Computed values

r2SCAN+rVV10 predicts that YCrO3 in Pnma (-0.8% uniaxial strain along [100]) (remark: not the ground state) has a magnetization M of 0.60 Bohr magnetons per atom.

N12-SX predicts that C14H24N2NiO15P4 in C2/c, #15 has a magnetization M of 0.03 Bohr magnetons per atom.

r2SCAN+rVV10 predicts that Pd3PtNi6 in Cm (Cm order with 41% unlike pairs) has a magnetization M of 0.63 Bohr magnetons per atom.

PBEsol+SOC gives AgSmS2 in R-3m, #166 a magnetization M of 1.24 Bohr magnetons per atom.

DFT-HSE06 predicts that Nb3VAs4Te4 in C2, #5 (under 4 GPa pressure) has a magnetization M of 0.19 Bohr magnetons per atom.

DFT-PBEsol gives TiV2Ta3Ge3 in Amm2, #38 ([001], [100] shear strain component = +4.5%) a magnetization M of 0.24 Bohr magnetons per atom.

HISS predicts that Ag2CoGeSe4 in Pmn21, #31 (spin spiral with a rotation angle of 90°) has a magnetization M of 0.00 Bohr magnetons per atom.

DFT-r2SCAN gives Gd2S2Te in P-3m1, #164 a magnetization M of 2.80 Bohr magnetons per atom.

BLYP gives Co5CuIn6 in Cmmm, #65 a magnetization M of 0.21 Bohr magnetons per atom.

DFT-PBEsol gives PuIr3B2 in P6/mmm, #191 (+2.4% (0001) biaxial strain) a magnetization M of 0.87 Bohr magnetons per atom.

TASK predicts that Heusler MnCo2Ge (+1.6% (001) biaxial strain) (remark: doubtful: the run may have ended in a false, metastable or unconverged electronic or spin state) has a magnetization M of 1.33 Bohr magnetons per atom. In experiments on unstrained MnCo2Ge (Fm-3m), the saturation moment per atom is 1.28 μB.

r2SCAN+rVV10 gives Na2RuBr6 in R-3 (on the lattice of Ag2RuBr6) a magnetization M of 0.22 Bohr magnetons per atom.

DFT-PBEsol gives Nb6Fe7 in R-3m, #166 (same cell size and shape as Nb6V7) a magnetization M of 0.80 Bohr magnetons per atom.

DFT-r2SCAN gives Co4PtNi5 in C2/m a magnetization M of 1.14 Bohr magnetons per atom.

DFT-r2SCAN predicts that VPd7 in Fm-3m, #225 has a magnetization M of 0.19 Bohr magnetons per atom.

DFT-r2SCAN predicts that Pt6Mn5Fe in C2/m, #12 (remark: not the ground state) has a magnetization M of 2.13 Bohr magnetons per atom.

DFT-r2SCAN predicts that MgV2O5 in Cmcm, #63 (under 9 GPa pressure) has a magnetization M of 0.25 Bohr magnetons per atom.

DFT-r2SCAN gives Eu4Sb2O in I4/mmm (+0.8% biaxial strain in the (001) plane) a magnetization M of 4.00 Bohr magnetons per atom.

DFT-r2SCAN gives SrCuV2F11 in I4/m, #87 a magnetization M of 0.17 Bohr magnetons per atom.

AM05 predicts that Mn4FeRu3Ni4Ga4 in P-43m, #215 ([111] axis strained uniaxially by +1.5%) has a magnetization M of 1.01 Bohr magnetons per atom.

DFT-PBEsol gives BaCaCo2O8 in C2 a magnetization M of 0.17 Bohr magnetons per atom.

DFT-PBEsol gives MgVO3 in Cmcm, #63 a magnetization M of 0.20 Bohr magnetons per atom.

DFT-r2SCAN gives Ba4ZrTaRu2O12 in R-3m (+1% biaxial strain in the (0001) plane) a magnetization M of 0.15 Bohr magnetons per atom.

SCAN gives Y2Co3RuGe4 in P-4m2, #115 (remark: doubtful) a magnetization M of 0.09 Bohr magnetons per atom.